Cu2O(100) with a bridging OH density of 5.6 nm⁻², as a model of the native oxide on Cu, butanethiol adsorbed, 1.43 nm² cell, gas at 10 Pa by transition-state theory on HSE06-D3(BJ)//r2SCAN+rVV10 (remark: not checked against measurements) → log10 of the equilibrium fractional coverage by the intact molecule at 250 °C, ignoring reactions -5.6